In2V2O7 in C2/m by r2SCAN+rVV10 -> density 5.07 g/cc, E_compound − E_competing phases 32 meV atom⁻¹, atomisation energy per atom 5.49 eV atom⁻¹
CaLaN4 in P4/mmm, no. 123 by r2SCAN+rVV10 -> density 4.76 g/cc, E_compound − E_competing phases 59 meV atom⁻¹, atomisation energy per atom 5.14 eV atom⁻¹, N(E_F) 0.44 per eV per atom
Li13Mg3 in Amm2, no. 38 by r2SCAN+rVV10 -> density 0.82 g/cc, E_compound − E_competing phases 6 meV atom⁻¹, atomisation energy per atom 1.67 eV atom⁻¹, N(E_F) 0.45 per eV per atom
LaPtIn in P-62m by r2SCAN -> density 10.34 g/cc, E_compound − E_competing phases -61 meV atom⁻¹, atomisation energy per atom 5.10 eV atom⁻¹, N(E_F) 0.79 per eV per atom
cubic strontium titanium oxide in Pm-3m, no. 221 by r2SCAN -> density 5.11 g/cc, atomisation energy per atom 6.45 eV atom⁻¹ [lab value: density 5.13 g/cm³ (isometric, single crystal)]
V36Rh17PdC18 in P-6m2, no. 187 by r2SCAN -> density 7.92 g/cc, E_compound − E_competing phases 16 meV atom⁻¹, atomisation energy per atom 6.12 eV atom⁻¹, N(E_F) 0.78 per eV per atom
SrLa2Se4 in I-42d, no. 122 by r2SCAN+rVV10 -> density 5.96 g/cc, E_compound − E_competing phases -16 meV atom⁻¹, atomisation energy per atom 5.40 eV atom⁻¹
UC5O6N2H2 in C2/c, no. 15 by r2SCAN+rVV10 -> density 3.69 g/cc, E_compound − E_competing phases 121 meV atom⁻¹, atomisation energy per atom 5.94 eV atom⁻¹
Nb2V2C3 in C2/m by r2SCAN -> density 6.73 g/cc, E_compound − E_competing phases 3 meV atom⁻¹, atomisation energy per atom 7.08 eV atom⁻¹, N(E_F) 0.50 per eV per atom
Ca3Cu12CdSn16O48 in Fm-3, no. 202 by HSE06 -> density 6.78 g/cc, E_compound − E_competing phases 27 meV atom⁻¹
LiCo2Ga in I4/mmm, no. 139 by r2SCAN -> density 6.91 g/cc, E_compound − E_competing phases 146 meV atom⁻¹, atomisation energy per atom 3.51 eV atom⁻¹, N(E_F) 0.29 per eV per atom
cesium hexachlorogermanate (Cs2GeCl6) in Fm-3m, no. 225 by r2SCAN+rVV10 -> density 3.50 g/cc, E_compound − E_competing phases -62 meV atom⁻¹, atomisation energy per atom 3.24 eV atom⁻¹ [lab value: density 3.45 g/cm³ ((NH4)2PtCl6 type, single crystal)]
ZrV2Se4 in Cm, no. 8 by r2SCAN+rVV10 -> density 5.81 g/cc, E_compound − E_competing phases -5 meV atom⁻¹, atomisation energy per atom 5.09 eV atom⁻¹
RuTeSe in P213 by r2SCAN+rVV10 -> density 8.60 g/cc, E_compound − E_competing phases 12 meV atom⁻¹, atomisation energy per atom 4.41 eV atom⁻¹
Ba3Ga4O9 in P-1 by r2SCAN -> density 5.17 g/cc, E_compound − E_competing phases -19 meV atom⁻¹, atomisation energy per atom 5.22 eV atom⁻¹
NaSr2IO6 in P21/c by r2SCAN+rVV10 -> density 5.25 g/cc, E_compound − E_competing phases -59 meV atom⁻¹, atomisation energy per atom 4.42 eV atom⁻¹